First-principles data

formula; symmetry; system; method; remark; result
CuNa2SbI6; P4/m; -; PET-MAD-S 1.6 (machine-learned potential); -; "shear modulus (Hill average) 6.75 GPa; Young's modulus (Hill average) 18.52 GPa; elastic constant C11 30.33 GPa; elastic constant C12 22.38 GPa; elastic constant C13 16.02 GPa; elastic constant C33 50.49 GPa"
TiCrCN; R3m; on the lattice of TiWCN; r2SCAN; -; net magnetic moment 0.66 μB/atom
Al₄Cu; Ccce; -; PBE; -; density of states within about 0.2 eV of the Fermi level 0.346 states/eV per atom
PbCaHf2O6; P4/mmm; at 1.5 GPa; PBEsol; -; change in volume -0.816 %
selenium; P3₁21; (0001) plane strained biaxially by -2.4%; PBE+D3(BJ); -; "energy relative to the unstrained cell 4.105 meV/atom; mean in-plane stress, positive in tension -0.903 GPa"
VS2; -; sheet, on the lattice of VSe2; PBEsol; -; spin polarisation near the Fermi level 2.00 %
MoWSe₆; P4mm; -; rSCAN; doubtful: it includes the strain energy of another functional's geometry; formation energy 0.08 eV/atom
Eu₃SrO₄; Pm3̄m; -; PBEsol; -; "density of states within about 0.2 eV of the Fermi level 0.570 states/eV per atom; spin polarisation near the Fermi level 83.92 %; largest spin moment on one atom 6.703 μB"
Al₂YN₃; P3̄m1; -; PBE; -; calculated smallest direct gap 1.417 eV
SnSi₃C₂Ge₂; Cm; (010) plane strained biaxially by -0.5%; GFN1-xTB (tight binding); -; "density of states within about 0.2 eV of the Fermi level 0.239 states/eV per atom; energy relative to the unstrained cell 0.414 meV/atom; mean in-plane stress, positive in tension -1.140 GPa"
A15 trichromium silicide; -; (110) plane strained biaxially by -1%; SCAN; -; density of states within about 0.2 eV of the Fermi level 0.634 states/eV per atom
HfZr₃O₈; P4̄3m; -; r2SCAN; doubtful; hole mass (harmonic mean over directions) 2.617 m_e